Computed values

(101)-oriented alpha-cristobalite SiO2 with a silanol number of 4.9 OH/nm2 (all single silanols), reaction O-Si(OEt)3* + NH2 → O-Si(OEt)2(OCHMe)* + NH3 (hydrogen abstraction by a radical; following O-H* + Si(OEt)4 → O-Si(OEt)3* + EtOH; the grafted Si is bonded to one O of the surface), calculated in a cell of 1.63 square nanometers; HSE06-D3(BJ)//r²SCAN+rVV10 with a ωB97M-V cluster correction (remark: not checked against measurements); reaction energy (from the separated reactants to the separated products): -0.45 eV; reaction energy (from the separated reactants to the adsorbed products, before desorption): -0.70 eV; desorption energy of the gaseous product: 0.24 eV
gaseous NiCl2, name: nickel dichloride; PBE0-D3(BJ)//ωB97X-D3(BJ) (remark: not checked against measurements; this method's vertical and adiabatic electronic energies are in an impossible order, so at least one is poor); vertical ionization energy: 11.06 eV